Computed values

Q: What does r2SCAN give for GdCo [R-3m] (remark: the magnetic order is undecided)?
A: The net moment is 0.00 μB/atom.

Q: What does r2SCAN give for In9B [P-3m1]?
A: The net moment is 0.00 μB/atom.

Q: What does r2SCAN+rVV10 give for WO2 (tungsten dioxide) [P21/m]?
A: The net moment is 0.00 μB/atom.

Task: estimate the r2SCAN result for BaZr(BO3)2 [R-3c].
Answer: net moment 0.00 μB/atom

Task: estimate the r2SCAN+U result for NiPd2O3 [Cm].
Answer: net moment 0.01 μB/atom

Task: estimate the r2SCAN result for VCo4Be20Al5 [I-4].
Answer: net moment 0.13 μB/atom

Task: estimate the r2SCAN result for Co3NiPdPtCu4 [P4/mmm] (remark: the magnetic order is undecided).
Answer: net moment 0.66 μB/atom

Task: estimate the r2SCAN result for LiCaP [P63mc].
Answer: net moment 0.00 μB/atom

Q: What does r2SCAN give for Cu2PdGeO5 [P2/m] (remark: the magnetic order is undecided)?
A: The net moment is 0.01 μB/atom.

Task: estimate the r2SCAN+rVV10 result for La2FeTe4 [P-1].
Answer: net moment 0.00 μB/atom

Task: estimate the r2SCAN+rVV10 result for Sn2OS3 [P2/m].
Answer: net moment 0.00 μB/atom

Q: What does r2SCAN give for Ta24Os5Au3 [C222]?
A: The net moment is 0.00 μB/atom.

Task: estimate the r2SCAN result for LaFe4Al8 [I4/mmm].
Answer: net moment 0.00 μB/atom

Task: estimate the r2SCAN result for Cr8GaGe3C4 [P63/mmc] (remark: the magnetic order is undecided).
Answer: net moment 0.00 μB/atom

Task: estimate the r2SCAN result for Ga2AlB3 [P-3].
Answer: net moment 0.00 μB/atom

Q: What does r2SCAN+rVV10 give for Sr3As4O12Cl2 [R-3]?
A: The net moment is 0.00 μB/atom.

Task: estimate the r2SCAN+rVV10 result for Zn2ZrTiTe6 [Pm].
Answer: net moment 0.00 μB/atom

Q: What does r2SCAN give for SrMo2O5 [P-1]?
A: The net moment is 0.00 μB/atom.

Task: estimate the r2SCAN+rVV10 result for InSbTe3 [P21/m].
Answer: net moment 0.00 μB/atom

Task: estimate the r2SCAN+rVV10 result for CoGaSe3 [Pmc21].
Answer: net moment 0.00 μB/atom

Task: estimate the r2SCAN+U result for Zn2VO(PO4)2 [I4cm].
Answer: net moment 0.00 μB/atom

Q: What does r2SCAN give for Ti4CrMnInSb [Pmm2]?
A: The net moment is 0.10 μB/atom.

Task: estimate the rev-vdW-DF2 result for BPS4 (boron thiophosphate) [P-42c].
Answer: net moment 0.00 μB/atom

Task: estimate the r2SCAN result for NaPb2O4 [R-3m].
Answer: net moment 0.00 μB/atom